Simulation summary

Task: estimate the MACE-MPA-0 (machine-learned potential) result for tetragonal Al2CuNi [P4/mmm] (under biaxial strain of +1.2% in the (001) plane).
Answer: energy relative to the unstrained cell 0.943 meV/atom and mean in-plane stress, positive in tension 1.035 GPa

Q: What does vdW-DF-C09 give for cubic SrB6 (strontium boride) [Pm-3m] (uniaxially strained by -1.6% along [110])?
A: The energy relative to the unstrained cell is 1.698 meV/atom and the uniaxial stress, positive in tension is -3.213 GPa.

Q: What does PBEsol give for 3R-silver indium oxide (under biaxial strain of -0.5% in the (0001) plane)?
A: The energy relative to the unstrained cell is 0.520 meV/atom and the mean in-plane stress, positive in tension is -0.990 GPa.

Task: estimate the rigid-ion Morse (force field) result for ZrTiO4 [Cm] (-1.2% biaxial strain in the (010) plane).
Answer: energy relative to the unstrained cell 4.659 meV/atom and mean in-plane stress, positive in tension -4.665 GPa

Q: What does rVV10 give for In2ClI [Amm2] (+3.6% biaxial strain in the (001) plane)?
A: The energy relative to the unstrained cell is 9.424 meV/atom and the mean in-plane stress, positive in tension is 1.149 GPa.

Q: What does MACE-MPA-0 (machine-learned potential) give for CdSnO3 [Cm] (+1% biaxial strain in the (100) plane)?
A: The energy relative to the unstrained cell is 2.418 meV/atom and the mean in-plane stress, positive in tension is 2.894 GPa.

Task: estimate the PBE result for a 2D sheet of MoTe2 (molybdenum(IV) telluride) (under an in-plane biaxial strain of -0.5%).
Answer: energy relative to the unstrained cell 0.569 meV/atom and mean in-plane stress, positive in tension -0.509 N/m

Task: estimate the PBE result for rhombohedral Fe2Zr2AsI [R3m] (shear strain of +2.4% between the [1-100] and [0001] directions).
Answer: energy relative to the unstrained cell 2.552 meV/atom and shear stress 1.911 GPa

Task: estimate the SevenNet-l3i5 (machine-learned potential) result for orthorhombic ReNbB [Fmmm] (uniaxially strained by +1.5% along [001]).
Answer: energy relative to the unstrained cell 2.275 meV/atom and uniaxial stress, positive in tension 3.839 GPa

Q: What does GFN1-xTB (tight binding) give for monoclinic Ga2In2N3As [Pm] (uniaxially strained by +1.5% along [100])?
A: The energy relative to the unstrained cell is 1.147 meV/atom and the uniaxial stress, positive in tension is 1.490 GPa.

Q: What does LDA give for tetragonal TaScSr2O6 [P4/mmm] (shear strain of +1.8% between the [110] and [001] directions)?
A: The energy relative to the unstrained cell is 1.009 meV/atom and the shear stress is 1.409 GPa.

Q: What does r2SCAN give for orthorhombic SiGe7 [Amm2] (uniaxially strained by -1% along [010])?
A: The energy relative to the unstrained cell is 0.977 meV/atom and the uniaxial stress, positive in tension is -1.464 GPa.